Simulation summary

At the DFT (LDA) level, Mg3BN3 [P4/mmm] (+2% biaxial strain in the (001) plane, other dimensions held) shows an E_strain of 7.033 meV atom⁻¹ and a half-trace of the in-plane stress tensor (compression negative) of 5.841 GPa.